{"compound": "monoclinic hafnium(IV) oxide", "system": "Ti atom occupying a Hf lattice site, charge -2, spin 1, about C1 symmetry, nucleus: O with 3 Hf at 2.09 to 2.21 Å and 1 Ti at 2.26 Å, 2.26 Å from the atom with the most spin", "method": "r2SCAN on HSE06 geometries", "¹⁷O NQCC [MHz]": 0.38, "Voronoi atomic spin population ρ [electrons]": 0.038}
{"compound": "α-quartz silicon(IV) oxide", "space_group": "P3221", "system": "Al atom occupying a Si lattice site complexed with an As atom occupying a Si lattice site, charge -1, spin 1/2, about C1 symmetry, nucleus: O with 1 As at 1.69 Å and 1 Al at 1.75 Å, 1.69 Å from the atom with the most spin", "method": "r2SCAN on HSE06 geometries", "remark": "this charge is never the stable one", "¹⁷O NQCC [MHz]": -7.67, "Voronoi atomic spin population ρ [electrons]": 0.059}